Computed values

formula	space group	case	method	remark	calculated bandgap energy [eV]
ScAl4P3Se3	Pmm2	-	GW (G₀W₀@HSE06)	-	1.81
Zn3S2Se	P3m1	-1.5% biaxial strain in the (0001) plane	PBE0@PBE	-	3.41
SrRh2As2	P3221	-	HSE12s	doubtful	0.27
ordered ZrTaSe0.75S0.25	I4mm	-	HSEsol	-	0.00
Ag2Zn2AlGaTe6	P1	at 6 GPa	HSE06 hybrid DFT	-	1.42
Cu2GeSe2Te	Imm2	-	HSE06 hybrid DFT	doubtful	0.57
Rb2LiAsF6	Fm-3m	-	r2SCAN meta-GGA	-	5.00
Cd5S2SeTe2	R3m	-	PBE0	-	1.46